DFT results

| Formula | Case | Functional | Remark | Result |
|---|---|---|---|---|
| amorphous InZnO_x (In/Zn = 1/3) | Zn atom (bonded to 4 O at 1.89 to 2.03 Å), defect-free, quenched sample 4 | r²SCAN | such values missed their lab check; a learned potential made the glass | nuclear quadrupole coupling constant C_Q of ⁶⁷Zn -18.1 MHz; η_Q 0.87 |
| amorphous In-Ga-Zn oxide (In:Ga:Zn = 2:1:1) | Zn atom (bonded to 4 O; 2.65 Å from the defect) at an O vacancy holding one H (charge -1; as H on metal; the missing O was bonded to 1 Ga and 2 Zn; nearest metals Zn at 1.6 Å, Ga at 1.6 Å, Zn at 2.2 Å, Zn at 2.6 Å and In at 3.3 Å) | LAK on r²SCAN geometries | such values missed their lab check; a learned potential made the glass; the structure isn't a minimum in HSE06; it may ionize in a larger cell; metals trap two of the electrons, and in HSE06 such forms are almost never as stable as charge +1 | nuclear quadrupole coupling constant C_Q of ⁶⁷Zn 40.6 MHz |
| amorphous multicomponent oxide with In, Ga and Zn cations in a mole ratio of 2:2:1 | Zn atom (bonded to 4 O; 2.32 Å from the defect) at interstitial H (charge +1; as a hydroxyl; nearest metals Zn at 2.3 Å, In at 2.5 Å, Zn at 2.6 Å, In at 2.6 Å and In at 2.8 Å) | r²SCAN | such values missed their lab check; a learned potential made the glass | nuclear quadrupole coupling constant C_Q of ⁶⁷Zn 16.8 MHz; η_Q 0.51 |
| a-InGaZnO₄ at a low density of 4.75 g/cm³ | Zn atom (bonded to 4 O; 3.08 Å from the defect) at an O vacancy holding two H (charge +2; as one H on metal and a hydroxyl; the missing O was bonded to 2 In, 1 Ga and 1 Zn; nearest metals Ga at 1.9 Å, In at 2.2 Å, In at 2.6 Å, Zn at 2.6 Å and Zn at 3.5 Å) | LAK on r²SCAN geometries | such values missed their lab check; a learned potential made the glass | nuclear quadrupole coupling constant C_Q of ⁶⁷Zn 26.3 MHz |
| amorphous Ga-Zn oxide (Ga:Zn = 1:2) | Zn atom (bonded to 4 O at 1.95 to 2.15 Å), defect-free, quenched sample 1 | LAK on r²SCAN geometries | such values missed their lab check; a learned potential made the glass | nuclear quadrupole coupling constant C_Q of ⁶⁷Zn 23.9 MHz |
| amorphous In-Zn oxide (In:Zn = 1:2) | Zn atom (bonded to 4 O at 1.92 to 2.11 Å) (the higher in coupling of 2 such), defect-free, quenched sample 1 | r²SCAN with semicore states | such values missed their lab check; a learned potential made the glass | nuclear quadrupole coupling constant C_Q of ⁶⁷Zn 17.3 MHz |
| amorphous InZnO_x (In/Zn = 1/5) | Zn atom (bonded to 4 O; 2.71 Å from the defect) at interstitial H (charge -1; as a hydroxyl; nearest metals Zn at 2.3 Å, Zn at 2.3 Å, Zn at 2.6 Å, Zn at 2.7 Å and Zn at 2.9 Å) | HSE06 on r²SCAN geometries | such values missed their lab check; a learned potential made the glass; it may ionize in a larger cell; metals trap two of the electrons, and in HSE06 such forms are almost never as stable as charge +1 | nuclear quadrupole coupling constant C_Q of ⁶⁷Zn -18.3 MHz |
| amorphous multicomponent oxide with In, Ga and Zn cations in a mole ratio of 4:2:3 | Zn atom (bonded to 4 O at 1.92 to 2.02 Å), defect-free, quenched sample 4 | r²SCAN | such values missed their lab check; a learned potential made the glass | nuclear quadrupole coupling constant C_Q of ⁶⁷Zn 35.4 MHz; η_Q 0.55 |
| amorphous multicomponent oxide with In, Ga and Zn cations in a mole ratio of 1:2:1 | Zn atom (bonded to 4 O; 2.54 Å from the defect) at interstitial H (charge -1; as a hydroxyl; nearest metals Zn at 2.5 Å, Zn at 2.5 Å, Zn at 2.5 Å, Ga at 3.2 Å and Ga at 3.2 Å) | HSE06 on r²SCAN geometries | such values missed their lab check; a learned potential made the glass; metals trap two of the electrons, and in HSE06 such forms are almost never as stable as charge +1; includes a lasting rearrangement of the glass | nuclear quadrupole coupling constant C_Q of ⁶⁷Zn -34.7 MHz |
| amorphous InZnO_x (In/Zn = 1/1) | Zn atom (bonded to 4 O; to 5 O without the defect; 2.28 Å from the defect) at an O vacancy holding two H (charge +2; as one H on metal and a hydroxyl; the missing O was bonded to 3 In and 1 Zn; nearest metals Zn at 1.9 Å, In at 2.2 Å, In at 2.2 Å, In at 2.7 Å and Zn at 3.3 Å) | r²SCAN | such values missed their lab check; a learned potential made the glass; the structure isn't a minimum in HSE06 | nuclear quadrupole coupling constant C_Q of ⁶⁷Zn -18.1 MHz; η_Q 0.49 |
| amorphous multicomponent oxide with In, Ga and Zn cations in a mole ratio of 1:3:6 | Zn atom (bonded to 4 O; 3.46 Å from the defect) at interstitial H (charge -1; as a hydroxyl; nearest metals Zn at 2.4 Å, Ga at 2.4 Å, Zn at 2.6 Å, Ga at 2.9 Å and Zn at 3.2 Å) | r²SCAN | such values missed their lab check; a learned potential made the glass; it may ionize in a larger cell; metals trap two of the electrons, and in HSE06 such forms are almost never as stable as charge +1 | nuclear quadrupole coupling constant C_Q of ⁶⁷Zn 14.2 MHz; η_Q 0.22 |
| amorphous multicomponent oxide with In, Ga and Zn cations in a mole ratio of 10:1:1 | Zn atom (bonded to 5 O at 2.00 to 2.34 Å), defect-free, quenched sample 3 | r²SCAN | such values missed their lab check; a learned potential made the glass | nuclear quadrupole coupling constant C_Q of ⁶⁷Zn -8.2 MHz; η_Q 0.62 |
| amorphous multicomponent oxide with In, Ga and Zn cations in a mole ratio of 2:1:3 | Zn atom (bonded to 3 O; to 4 O without the defect; 1.61 Å from the defect) at an O vacancy (charge 0; the missing O was bonded to 2 In and 2 Zn; nearest metals Zn at 1.6 Å, In at 1.7 Å, In at 2.4 Å, Zn at 2.4 Å and Zn at 3.7 Å) | HSE06 on r²SCAN geometries | such values missed their lab check; a learned potential made the glass | nuclear quadrupole coupling constant C_Q of ⁶⁷Zn -12.7 MHz |
| amorphous In-Ga-Zn oxide (In:Ga:Zn = 2:1:2) | Zn atom (bonded to 4 O; 3.66 Å from the defect) at an O vacancy (charge 0; the missing O was bonded to 2 In and 2 Zn; nearest metals Zn at 1.6 Å, Zn at 1.7 Å, In at 1.9 Å, In at 2.6 Å and Ga at 3.4 Å) | r²SCAN | such values missed their lab check; a learned potential made the glass; the sign means little, as η is near 1 | nuclear quadrupole coupling constant C_Q of ⁶⁷Zn 26.6 MHz; η_Q 1 |
| amorphous In-Ga-Zn oxide (In:Ga:Zn = 4:1:1) | Zn atom (bonded to 4 O; to 5 O without the defect; 3.49 Å from the defect) at interstitial H (charge -1; as H on metal; nearest metals In at 1.8 Å, In at 2.5 Å, In at 2.9 Å, Zn at 3.3 Å and Zn at 3.5 Å) | HSE06 on r²SCAN geometries | such values missed their lab check; a learned potential made the glass; usually not the lowest form at this charge; includes a lasting rearrangement of the glass | nuclear quadrupole coupling constant C_Q of ⁶⁷Zn -22.9 MHz |
| amorphous In-Ga-Zn oxide (In:Ga:Zn = 1:1:2) | Zn atom (bonded to 4 O at 1.94 to 2.08 Å), defect-free, quenched sample 2 | r²SCAN | such values missed their lab check; a learned potential made the glass | nuclear quadrupole coupling constant C_Q of ⁶⁷Zn 23.9 MHz; η_Q 0.25 |